HSE06 predicts that Cs2PdCl2F2 (Cmmm) has a calculated electronic band gap of 3.5 eV.